First-principles data

crystal, space group, system, theory, remark, result, experimental value
orthorhombic dititanium trioxide (Ti₂O₃), "Pbca, #61", "gap: own, wavelength: 880, thickness: 30", r2SCAN+U with independent particles and r2SCAN+U's gap, -, spread of the onset of absorption between polarisations 0.04 eV; absorption coefficient at 880 nm 9.52 per μm; limiting solar efficiency of a film 30 nm thick 15.3 %; electronic permittivity by independent particles 6.67, "Ti2O3 (R-3c): electronic permittivity = 27.7 (along c, IR reflectance oscillator fit)"
orthorhombic Ni₂CrWO₈, "Pmma, #51", -, DFT-r2SCAN, -, shear modulus 49 GPa; Young's modulus 123 GPa, -
cubic Ti₈C₇, "Fm3̄m, #225", -, DFT-r2SCAN, -, net moment 0.00 μB/atom, -
YAGG (Y₃Ga₃Al₂O₁₂), -, -, DFT-r2SCAN, -, energy given off in reacting with ice 0.05 eV per molecule; mass that the first step takes up from ice 25.0 %, -
monoclinic Cu₉Sc₅Se₁₂, "Pm, #6", -, strained cells' stresses (r2SCAN+rVV10), -, "longitudinal modulus, as AMSET was given it 119 GPa", -
hexagonal hafnium(III) nitride (HfN), "P6₃/mmc, #194", "wavelength: 633, thickness: 10", "PBEsol, for the best-conducting or the mean polarisation", -, energy of the lowest plasmon for the best-conducting or the mean polarisation 3.21 eV, -
Be4Al7CrO16, Pm, -, r2SCAN+U, without LO-TO splitting, top optical phonon 966 cm-1, -
trigonal Ga₂Si₃Se₂, "P3̄m1, #164", temperature: 300, r2SCAN+rVV10, -, lattice thermal conductivity along c at 300 K by the Boltzmann equation in r2SCAN 1.09 W/(m K), -
rhombohedral ZnGe₂Se, "R3m, #160", -, r2SCAN+rVV10, -, volume 22.7 Å³/atom, -
Be12SiB6, Pmm2, -, DFT-PBEsol, -, calculated band gap 0.00 eV, -
LaY3Rh4Te4, P-43m, temperature: 300, "Boltzmann equation in PET-MAD, on a structure that the potential relaxed and DFT didn't", -, "mean lattice thermal conductivity at 300 K by the Boltzmann equation in a learned potential 3.02 W/(m K); lattice thermal conductivity in its best direction at 300 K by the Boltzmann equation in a learned potential 3.02 W/(m K); lattice thermal conductivity in its worst direction at 300 K by the Boltzmann equation in a learned potential 3.02 W/(m K); ratio of the best direction's lattice thermal conductivity to the worst's at 300 K by the Boltzmann equation in a learned potential 1.00; mean lattice thermal conductivity with one isotope of each element at 300 K by the Boltzmann equation in a learned potential 3.04 W/(m K); mean width of the phonons, as a share of their frequency, at 300 K by the Boltzmann equation in a learned potential 1.39 %", -
monoclinic Sc₅HfTi₂N₈, "P2/m, #10", -, DFT-r2SCAN, -, shear modulus 182 GPa; Young's modulus 434 GPa, -